First-principles data

[r2SCAN+rVV10] a 3-atom Ru cluster on α-cristobalite SiO2(101) with 4.9 Si-H per nm², lowest form found, including any reaction with the surface (remark: it reacts with the surface, and a lower structure may well be missing): min. d(Ru–Ru), intracluster = 2.20 Å, distance to the nearest surface H atom = 1.59 Å, sum of the Bader charges of the cluster atoms = -0.39 e, ms of the cluster (Hirshfeld, net) = 0.0 μB, E_adh, frozen free-cluster reference (positive = bound) = 6.08 eV
[r2SCAN] amorphous form of InGaZnO4, Ga atom (neighbours O at 1.84, 1.85, 1.86 and 1.88 Å; nearest metal Zn at 3.12 Å; 4.6 Å from the defect) at an O vacancy (charge +1; the missing O was bonded to 1 In and 3 Zn; nearest metals Zn at 1.9 Å, Zn at 2.0 Å, In at 2.2 Å, Zn at 2.4 Å and Ga at 3.4 Å) (remark: not checked against measurements; a learned potential made the glass; it may ionize in a larger cell; this method's Ga and In couplings were 30 to 70% too small in two measured radicals; the isotropic part lacks core polarization; this form is never the stable one in HSE06): isotropic hyperfine coupling a_iso of gallium-69 = 139 MHz, gallium-69 principal hyperfine value of least magnitude = 136 MHz, principal ⁶⁹Ga HFCC (middle in magnitude) = 137 MHz, principal ⁶⁹Ga HFCC (largest in magnitude) = 144 MHz
[harmonic transition-state theory on RPBE//rev-vdW-DF2] reaction cyclo[CH(Si)CHCHCHCH]* → (Cp)* + Si* on Co/Si-terminated CoSi(100): log₁₀ of the forward rate constant kf (s⁻¹) at 200 °C = 11.3, log₁₀ of the forward rate constant kf (s⁻¹) at 300 °C = 11.7, log₁₀ of the forward rate constant kf (s⁻¹) at 400 °C = 12.0, log10 of the backward rate constant in site⁻¹ s⁻¹ at 300 °C and unit coverages = 9.2
[RPBE ΔSCF on r2SCAN+rVV10 geometries] Ru(0001), with a quarter layer of O in hcp hollows (2×2), surface Ru atom (bonded to 9 Ru, and to I of the adsorbate; 1.2 Å below the adsorbate-free surface's top heavy atom; one of 2 alike) beside intact adsorbed HfI4, coverage 0.99 per nm² (remark: its lab check passed, but had no case like this; partly dissociated, with a bond stretched by over 18%; a bond of the surface opens): Ru 3d5/2 BE (vs. EF, one-point calibration to experiment) = 279.60 eV, XPS chemical shift of Ru 3d5/2 from the substrate component = -0.40 eV
[one-shot HSE06 on r2SCAN+rVV10 orbitals and geometries] substrate-free HfO2 film 5 cation layers thick, cut parallel to the (111) plane of the monoclinic P21/c crystal, biaxial strain ε = -3%, bare surfaces (remark: this method missed its lab check; the k-mesh can miss a band edge): IE from the bulk valence band edge (two-face mean) = 8.37 eV
[rev-vdW-DF2] atomic hydrogen adsorbed on molybdenum (110) with oxygen preadsorbed at 8.0 atoms/nm², surface cell area 1.12 nm²: shortest H–Mo bond length between adsorbate and surface = 1.91 Å
[LC-ωPBE-D3(BJ)/SMD//B3LYP-D4] the aqueous oxidation of the Si-Si bond of Si(SiH3)(SnH3)(OH)-SiH3 (a cluster model of SiGeSn) by H2O2, 3 further explicit waters, etchant at 1 mol/L, one-step oxidation (remark: this method missed its lab check; a lower path may exist): Gibbs free energy of activation ΔG‡ at 25 °C for the greatest climb from the reactants or any previously reached minimum = 167.2 kJ mol⁻¹, log10(k_Eyring/s⁻¹) per bond at 25 °C with 1 mol/L etchant = -16.5
[r2SCAN ΔSCF on HSE06 geometries] amorphous Al2O3 on an amorphous In3GaZn2O8 substrate, Ga atom (bonded to 3 O at 1.83 to 1.86 Å and 1 In at 2.71 Å; 1.8 Å from the defect's centre; 1.1 Å into the amorphous In3GaZn2O8 from the interface) at an O vacancy (charge 0; 0.1 Å into the amorphous In3GaZn2O8 from the interface) in a stack (remark: atoms' shifts narrowly missed their lab check; one small model of the interface; not converged with the cell's size): ΔEB(Ga 2p) relative to the same atom in the defect-free system = -0.13 eV
[RPBE//r2SCAN+rVV10] otherwise H-passivated Si(001)-2×1 surface, reaction SiHCl(g) → SiHCl* (addition to dangling bonds; the Si atom bridges the two sites) at the two atoms of one dimer (bare Si and bare Si), 2.36 nm² surface cell (remark: not checked against measurements): product energy referenced to the separated reactants = -2.53 eV
[r2SCAN] amorphous indium zinc oxide with an atomic In:Zn ratio of 1:2, O atom (bonded to 4 In; 2.68 Å from the defect) at an O vacancy holding one H (charge -1; as H on metal; the missing O was bonded to 1 In and 2 Zn; nearest metals Zn at 1.8 Å, Zn at 2.0 Å, In at 2.2 Å, In at 3.2 Å and Zn at 3.3 Å) (remark: such values missed their lab check; a learned potential made the glass; it may ionize in a larger cell; metals trap two of the electrons, and in HSE06 such forms are almost never as stable as charge +1; the sign means little, as η is near 1): electric quadrupole coupling constant C_Q of the O-17 nucleus = 2.38 MHz, EFG asymmetry parameter η = 0.91
[RPBE on r2SCAN+rVV10 geometries] single W atom on freestanding 1H-MoS2 monolayer with one S vacancy in the top S layer (remark: the same calculation in r2SCAN+rVV10 missed its lab check): ETS − E_free atom for penetration through the sheet = -0.74 eV, transition-state energy for passing through the sheet, relative to an adatom on the pristine sheet = 0.57 eV
[r2SCAN+rVV10] In_Se defect in a free-standing 2H-MoSe2 monolayer (remark: such values missed their lab check): E(1+/0) - E_VBM = 0.36 eV, donor ionization energy (1+/0) = 1.21 eV, absolute (+1/0) transition level (vacuum level = 0) = -5.22 eV, acceptor ionization energy (0/1-) = 1.25 eV, E_CBM - E(0/1-) = 0.32 eV, absolute (0/-1) transition level (vacuum level = 0) = -4.33 eV